When a Ge_{In} center (site 3 of 6) in As4GaIn6P3 (space group R3m) (with 5.56% germanium) is calculated with HSEsol, the calculated energy gap between occupied and unoccupied states is 0.000 eV. We ran r2SCAN+rVV10 on SC16 GaAs (space group Pa-3) and found that its calculated energy gap between occupied and unoccupied states is 0.000 eV. We ran DD-r2SCANH on a Sr_{Lu} center in M'-type LuO4Ta (1/4 substitution) and found that its calculated energy gap between occupied and unoccupied states is 0.000 eV, its total magnetic moment per cell is 1 μB and its largest on-site spin moment is 0.134 μB. We ran optPBE-vdW on a Se_{Sb} center (site 2 of 2) in As2Ga5Sb3 (space group I-4m2) (1/9 substitution) and found that its calculated energy gap between occupied and unoccupied states is 0.000 eV.